{"formula": "clean W(110) surface", "case": "(cyclopentadienyl)tris(dimethylamido)hafnium adsorbed on a full inhibitor layer of 1,3-dimethylimidazol-2-ylidene (bound by IMe → C5H7N2* + ½ H2; 3.4 per nm²), 1.48 nm² supercell", "xc": "transition-state theory on optB88-vdW//r2SCAN+rVV10", "remark": "not checked against measurements; with estimated vibrations", "k_B T² d ln k_des/dT for molecular desorption at 250 °C [eV]": 0.89, "150 °C rate constant for desorption as the intact molecule, as log10(k/s⁻¹)": 8.4, "250 °C rate constant for desorption as the intact molecule, as log10(k/s⁻¹)": 10.5, "350 °C rate constant for desorption as the intact molecule, as log10(k/s⁻¹)": 11.9}
{"formula": "amorphous Al2O3 surface bearing 7.2 OH groups per nm²", "case": "tricarbonyl(cycloheptatriene)molybdenum adsorbed on a full inhibitor layer of butylphosphonic acid (bound by BuPO3H2 + OH* → PC4H10O3* + H2O; 5.4 per nm²), 1.11 nm² supercell", "xc": "transition-state theory on rev-vdW-DF2//r2SCAN+rVV10", "remark": "not checked against measurements; one patch of a glass that a learned potential made; the reference layer relaxed to a lower form; the slab has a lower form; with estimated vibrations", "k_B T² d ln k_des/dT for molecular desorption at 250 °C [eV]": 0.54, "150 °C rate constant for desorption as the intact molecule, as log10(k/s⁻¹)": 11.5, "250 °C rate constant for desorption as the intact molecule, as log10(k/s⁻¹)": 12.8}
{"formula": "amorphous SiO2 surface bearing 4.1 OH groups per nm²", "case": "bis(ethylcyclopentadienyl)ruthenium adsorbed on a full inhibitor layer of acetic acid (bound by AcOH + OH* → C2H3O2* + H2O; 3.4 per nm²), less one molecule per cell,, 1.45 nm² supercell", "xc": "transition-state theory on HSE06-D3(BJ)//r2SCAN+rVV10", "remark": "not checked against measurements; one patch of a glass that a learned potential made; the slab has a lower form; with estimated vibrations", "k_B T² d ln k_des/dT for molecular desorption at 250 °C [eV]": 0.73, "150 °C rate constant for desorption as the intact molecule, as log10(k/s⁻¹)": 9.5, "250 °C rate constant for desorption as the intact molecule, as log10(k/s⁻¹)": 11.2, "350 °C rate constant for desorption as the intact molecule, as log10(k/s⁻¹)": 12.3}
{"formula": "clean Mo(110) surface", "case": "tricarbonyl(trimethylenemethane)ruthenium adsorbed on a full inhibitor layer of trimethoxy(propyl)silane (bound by Si(nPr)(OMe)3 → SiC5H13O2* + CH2O* + ½ H2; 2.0 per nm²), 1.54 nm² supercell", "xc": "transition-state theory on rev-vdW-DF2//r2SCAN+rVV10", "remark": "not checked against measurements; with estimated vibrations", "k_B T² d ln k_des/dT for molecular desorption at 250 °C [eV]": 0.47, "150 °C rate constant for desorption as the intact molecule, as log10(k/s⁻¹)": 11.9, "250 °C rate constant for desorption as the intact molecule, as log10(k/s⁻¹)": 13.0}
{"formula": "amorphous Ta2O5 surface bearing 4.7 OH groups per nm²", "case": "HfI4 adsorbed, 1.27 nm² supercell", "xc": "transition-state theory on r2SCAN+rVV10", "remark": "not checked against measurements; includes a surface proton's move; one patch of a glass that a learned potential made; the slab has a lower form", "k_B T² d ln k_des/dT for molecular desorption at 250 °C [eV]": 2.46, "lg(A/s⁻¹) for desorption of the undissociated molecule, T = 250 °C": 18.0, "150 °C rate constant for desorption as the intact molecule, as log10(k/s⁻¹)": -11.4, "250 °C rate constant for desorption as the intact molecule, as log10(k/s⁻¹)": -5.8, "350 °C rate constant for desorption as the intact molecule, as log10(k/s⁻¹)": -2.0, "450 °C rate constant for desorption as the intact molecule, as log10(k/s⁻¹)": 0.8}
{"formula": "amorphous HfO2 surface bearing 6.7 OH groups per nm²", "case": "(cyclopentadienyl)tris(dimethylamido)hafnium adsorbed on a full inhibitor layer of methanethiol (bound by MeSH + OH* → CH3S* + H2O; 3.3 per nm²), 1.19 nm² supercell", "xc": "transition-state theory on rev-vdW-DF2//r2SCAN+rVV10", "remark": "not checked against measurements; one patch of a glass that a learned potential made; with estimated vibrations", "k_B T² d ln k_des/dT for molecular desorption at 250 °C [eV]": 0.77, "150 °C rate constant for desorption as the intact molecule, as log10(k/s⁻¹)": 9.9, "250 °C rate constant for desorption as the intact molecule, as log10(k/s⁻¹)": 11.7, "350 °C rate constant for desorption as the intact molecule, as log10(k/s⁻¹)": 12.9}
{"formula": "Si3N4 (amorphous, 4.3 F and 4.3 NH per nm² of surface)", "case": "butanethiol adsorbed, 1.16 nm² supercell", "xc": "transition-state theory on r2SCAN+rVV10", "remark": "not checked against measurements; one patch of a glass that a learned potential made; the slab has a lower form", "k_B T² d ln k_des/dT for molecular desorption at 250 °C [eV]": 0.58, "lg(A/s⁻¹) for desorption of the undissociated molecule, T = 250 °C": 16.7, "150 °C rate constant for desorption as the intact molecule, as log10(k/s⁻¹)": 9.8, "250 °C rate constant for desorption as the intact molecule, as log10(k/s⁻¹)": 11.1, "350 °C rate constant for desorption as the intact molecule, as log10(k/s⁻¹)": 12.0, "450 °C rate constant for desorption as the intact molecule, as log10(k/s⁻¹)": 12.6}
{"formula": "TiN (100), bare", "case": "MoO2Cl2 adsorbed on a full inhibitor layer of ethanol (bound by EtOH → C2H5O* + ½ H2; 6.7 per nm²), 1.78 nm² supercell", "xc": "transition-state theory on optB88-vdW//r2SCAN+rVV10", "remark": "not checked against measurements; its electronic state is in doubt; the adsorbed precursor is ionized, so this holds only at about one per cell; with estimated vibrations", "k_B T² d ln k_des/dT for molecular desorption at 400 °C [eV]": 0.59, "250 °C rate constant for desorption as the intact molecule, as log10(k/s⁻¹)": 10.7, "400 °C rate constant for desorption as the intact molecule, as log10(k/s⁻¹)": 12.0, "550 °C rate constant for desorption as the intact molecule, as log10(k/s⁻¹)": 12.8}
{"formula": "clean Ru(0001) surface", "case": "(cyclopentadienyl)trimethoxohafnium adsorbed on a full inhibitor layer of butanethiol (bound by BuSH → C4H9S* + ½ H2; 5.7 per nm²), less one molecule per cell,, 1.57 nm² supercell", "xc": "transition-state theory on r2SCAN+rVV10", "remark": "not checked against measurements; with estimated vibrations", "k_B T² d ln k_des/dT for molecular desorption at 250 °C [eV]": 0.62, "lg(A/s⁻¹) for desorption of the undissociated molecule, T = 250 °C": 18.3, "150 °C rate constant for desorption as the intact molecule, as log10(k/s⁻¹)": 10.9, "250 °C rate constant for desorption as the intact molecule, as log10(k/s⁻¹)": 12.4}
{"formula": "clean Cu(111) surface", "case": "HfCl4 adsorbed on a full inhibitor layer of methanethiol (bound by MeSH → CH3S* + ½ H2; 6.1 per nm²), less one molecule per cell,, 1.48 nm² supercell", "xc": "transition-state theory on optB88-vdW//r2SCAN+rVV10", "remark": "not checked against measurements; the inhibitors move aside, over an unknown barrier; with estimated vibrations", "k_B T² d ln k_des/dT for molecular desorption at 250 °C [eV]": 1.66, "150 °C rate constant for desorption as the intact molecule, as log10(k/s⁻¹)": -2.9, "250 °C rate constant for desorption as the intact molecule, as log10(k/s⁻¹)": 0.9, "350 °C rate constant for desorption as the intact molecule, as log10(k/s⁻¹)": 3.4}
{"formula": "amorphous TiO2 surface bearing 4.1 OH groups per nm²", "case": "tricarbonyl(trimethylenemethane)ruthenium adsorbed on a full inhibitor layer of butanethiol (bound by BuSH + OH* → C4H9S* + H2O; 2.7 per nm²), 1.46 nm² supercell", "xc": "transition-state theory on optB88-vdW//r2SCAN+rVV10", "remark": "not checked against measurements; one patch of a glass that a learned potential made; with estimated vibrations", "k_B T² d ln k_des/dT for molecular desorption at 250 °C [eV]": 0.84, "150 °C rate constant for desorption as the intact molecule, as log10(k/s⁻¹)": 7.6, "250 °C rate constant for desorption as the intact molecule, as log10(k/s⁻¹)": 9.5, "350 °C rate constant for desorption as the intact molecule, as log10(k/s⁻¹)": 10.8}
{"formula": "clean Pt(111) surface", "case": "tricarbonyl(trimethylenemethane)ruthenium adsorbed on a full inhibitor layer of acetylacetone (enol) (bound by Hacac → C5H7O2* + ½ H2; 2.4 per nm²), less one molecule per cell,, 1.67 nm² supercell", "xc": "transition-state theory on rev-vdW-DF2//r2SCAN+rVV10", "remark": "not checked against measurements; with estimated vibrations", "k_B T² d ln k_des/dT for molecular desorption at 250 °C [eV]": 2.05, "150 °C rate constant for desorption as the intact molecule, as log10(k/s⁻¹)": -5.6, "250 °C rate constant for desorption as the intact molecule, as log10(k/s⁻¹)": -0.9, "350 °C rate constant for desorption as the intact molecule, as log10(k/s⁻¹)": 2.3}
{"formula": "wurtzite CoO(0001) with 5.7 bridging OH per nm² (a model of cobalt's native oxide)", "case": "MoCl5 adsorbed on a full inhibitor layer of acetylacetone (enol) (bound by Hacac + OH* → C5H7O2* + H2O; 2.8 per nm²), less one molecule per cell,, 1.40 nm² cell", "xc": "transition-state theory on rev-vdW-DF2//r2SCAN+rVV10", "remark": "not checked against measurements; a surface atom is drawn up, over an unknown barrier; its electronic state is in doubt; this method nearly closes the oxide's gap; with estimated vibrations", "k_B T² d ln k_des/dT for molecular desorption at 400 °C [eV]": 3.98, "250 °C rate constant for desorption as the intact molecule, as log10(k/s⁻¹)": -20.7, "400 °C rate constant for desorption as the intact molecule, as log10(k/s⁻¹)": -12.1, "550 °C rate constant for desorption as the intact molecule, as log10(k/s⁻¹)": -6.7}
{"formula": "unpassivated, adsorbate-free p(2x2) Si(100) with asymmetric surface dimers", "case": "GeCl4 adsorbed, 1.18 nm² supercell", "xc": "transition-state theory on rev-vdW-DF2//r2SCAN+rVV10", "remark": "this method missed its lab check on desorption; a lower, reacted state exists", "k_B T² d ln k_des/dT for molecular desorption at 250 °C [eV]": 0.35, "150 °C rate constant for desorption as the intact molecule, as log10(k/s⁻¹)": 11.5, "250 °C rate constant for desorption as the intact molecule, as log10(k/s⁻¹)": 12.3, "350 °C rate constant for desorption as the intact molecule, as log10(k/s⁻¹)": 12.8}
{"formula": "amorphous MoO3 with 4.1 OH per nm² (a model of molybdenum's native oxide)", "case": "MoCl5 adsorbed on a full inhibitor layer of aniline (bound by aniline + OH* → C6H6N* + H2O; 2.7 per nm²), 1.46 nm² cell", "xc": "transition-state theory on HSE06-D3(BJ)//r2SCAN+rVV10", "remark": "not checked against measurements; one patch of a glass that a learned potential made; with estimated vibrations", "k_B T² d ln k_des/dT for molecular desorption at 400 °C [eV]": 1.10, "250 °C rate constant for desorption as the intact molecule, as log10(k/s⁻¹)": 6.7, "400 °C rate constant for desorption as the intact molecule, as log10(k/s⁻¹)": 9.1, "550 °C rate constant for desorption as the intact molecule, as log10(k/s⁻¹)": 10.6}
{"formula": "bare Ta(110)", "case": "aniline adsorbed, 1.23 nm² cell", "xc": "transition-state theory on optB88-vdW//r2SCAN+rVV10", "remark": "not checked against measurements", "k_B T² d ln k_des/dT for molecular desorption at 250 °C [eV]": 2.91, "150 °C rate constant for desorption as the intact molecule, as log10(k/s⁻¹)": -15.3, "250 °C rate constant for desorption as the intact molecule, as log10(k/s⁻¹)": -8.6, "350 °C rate constant for desorption as the intact molecule, as log10(k/s⁻¹)": -4.1, "450 °C rate constant for desorption as the intact molecule, as log10(k/s⁻¹)": -0.9}